Computed values

When DyBi2O4Cl (P4/mmm) is calculated with r2SCAN, the EFG V_zz (Bi) is -25.7 ×10²¹ V/m², the Bi-site field-gradient asymmetry parameter is 0.00, the magnitude of the Bi quadrupole coupling constant is 262 MHz, the highest NQR transition frequency for Bi is 43.7 MHz, the EFG V_zz (O) is 6.54 ×10²¹ V/m² and the O-site field-gradient asymmetry parameter is 0.95.
We ran r2SCAN+rVV10 on TlSnBr3 (R3c) and found that its average electron effective mass is 0.83 m0.
When Tl2CaPbBr6 (P2_1/c) is calculated with r2SCAN+rVV10, the ⟨V_Bader⟩(Tl) is 31.5 Å³, the ⟨V_Bader⟩(Ca) is 13.7 Å³, the ⟨V_Bader⟩(Pb) is 24.7 Å³ and the ⟨V_Bader⟩(Br) is 39.0 Å³.
We ran r2SCAN on GaAl11 (P6/mmm) and found that its first-neighbor distance r(Al–Al) is 2.60 Å and its first-neighbor distance r(Ga–Ga) is 2.83 Å.